We ran r2SCAN+rVV10 on CdI2-type MgI2 ((0001)-plane biaxial strain: +0.8%) and found that its total energy per atom referenced to zero strain is 0.804 meV atom⁻¹ and its mean in-plane stress (negative in compression) is 0.484 GPa.

When ordered ZnSe0.25S0.75 (P-43m) is calculated with DFT-LDA, the bulk modulus B is 83 GPa.

When ordered Ge0.5Si0.5O2 (I-4m2) is calculated with GW (G0W0 from PBE), the calculated E_gap is 5.84 eV.

When ordered WSe1.25S0.75 (Cm) ((100)-plane biaxial strain: -2.4%) is calculated with HSE06+D3(BJ), the calculated minimum vertical band gap is 1.698 eV.

When AgIn2 (R3m) (P = 2 GPa) is calculated with GGA-PBE, the average DOS within approximately ±0.2 eV of the Fermi level is 0.386 states/eV per atom.

When ZrSn3C4 (P-43m) (ε_[001] = +1.5%, uniaxial) is calculated with GGA-PBEsol, the total energy per atom referenced to zero strain is 1.302 meV atom⁻¹ and the uniaxial stress σ (positive in tension) is 1.776 GPa.

We ran vdW-DF-cx on HfZr3WC5 (R3m) and found that its calculated E_gap is 0.00 eV.

We ran GGA-PBEsol on YLaCl6 (P-6) ((0001)-plane biaxial strain: +2%) and found that its calculated minimum vertical band gap is 3.926 eV.

When ordered WS0.25Se1.75 (Pm) (+1% (001) biaxial strain, out-of-plane dimension fixed) is calculated with GFN1-xTB (tight binding) (remark: doubtful), the average electron effective mass is 0.65 m0.

We ran GGA-PBEsol on Ba2ZrSnO6 (P4/mmm) (-1.2% biaxial strain in the (110) plane) (remark: without LO-TO splitting) and found that its top zone-centre optical mode is 769 cm⁻¹.

When a sheet of Sn3V2O8 (+1.2% biaxial strain in its plane) is calculated with HSEsol, the electron affinity (EA) is 3.19 eV.

We ran GGA-PBEsol on Tl5AuBi6 (I4/mmm) and found that its mean atomic volume is 28.5 Å3/atom.